Crystal & Symmetry & Case & Theory & Remark & Highest phonon wavenumber at q = 0 (without LO–TO splitting) [cm⁻¹] \\
\hline
Mo$_{4}$STe$_{7}$ & P3m1, No. 156 & - & r²SCAN+rVV10 & without LO-TO splitting & 372 \\
Te$_{2}$Se & P6$_{3}$mc, No. 186 & +1% uniaxial strain along [1-100] & rVV10 & without LO-TO splitting & 178 \\
Cs2MgI3Cl & Immm & - & r2SCAN & without LO-TO splitting & 192 \\
Fe$_{2}$NiPb & F$\bar{4}$3m, No. 216 & - & HSE06 & doubtful: the run may have ended in a false, metastable or unconverged electronic or spin state; without LO-TO splitting & 177 \\
Y2NiAuC & P4/mmm & - & MACE-MPA-0 (machine-learned potential) & without LO-TO splitting & 765 \\
NbCuNi6 & Cmmm & - & PBEsol & without LO-TO splitting & 279 \\
Te4Sb3AsBr4 & Cm & - & PET-MAD-S 1.6+D3(BJ) (machine-learned potential) & without LO-TO splitting & 195 \\
NiAg4Cu2 & I4/mmm & - & PBEsol & without LO-TO splitting & 249 \\
Hf$_{5}$Si & R32, No. 155 & on the lattice of Ti5Si & PBEsol & without LO-TO splitting & 436 \\
CsNS3 & R3m & - & PBEsol & without LO-TO splitting & 808 \\
CrFeCoGe & F$\bar{4}$3m, No. 216 & - & PET-OMat-S (machine-learned potential) & without LO-TO splitting & 243 \\
CuAl$_{2}$Se$_{4}$ & I$\bar{4}$2m, No. 121 & - & r2SCAN & without LO-TO splitting & 396 \\
NiAs-type cobalt monosulfide & P6$_{3}$/mmc, No. 194 & - & PBEsol & without LO-TO splitting & 318 \\
Mg$_{4}$ZnSe$_{5}$ & R3m, No. 160 & - & PET-OMat-S (machine-learned potential) & without LO-TO splitting & 321 \\
VMnGa & I4mm & - & HSE06 & without LO-TO splitting & 401 \\
V$_{5}$Ni & Cmmm, No. 65 & at 4.5 GPa & PET-OMat-S (machine-learned potential) & without LO-TO splitting & 303 \\